First-principles data

According to RPBE, P diffusion along the coincidence interface of Ru(0001) with O-terminated α-quartz SiO2(0001) (13:4 coincidence cell, rotation angle 13.9°, SiO2 strained by -0.9% and -0.9%) (remark: the same calculation in r2SCAN missed its lab check; an idealized interface) has a ΔE_sub of P relative to the most stable P state there of 0.34 eV, a relative stability of the P_Ru–V_Ru pair (energy above the most stable P state there) of 0.26 eV and a ΔE of the P interstitial or interstitialcy vs. the most stable P configuration there of 0.00 eV.